| Formula | Symmetry | Functional | Average distance from Fe to its 14 nearest neighbors [Å] |
|---|---|---|---|
| Al8RuFe3 | Immm | DFT (r2SCAN) | 2.702 |